formula; symmetry; theory; elastic Debye temperature [K]
Ra3SrSe4; Cmmm; GGA-PBEsol; 187.1
AuCaAs; I41md; PET-OMAD-S (machine-learned potential); 200.9
LuY2LaO6; P3m1; HSE; 328.2
ordered Mg0.8Cd0.2Se; R3m; GGA-PBEsol; 224.2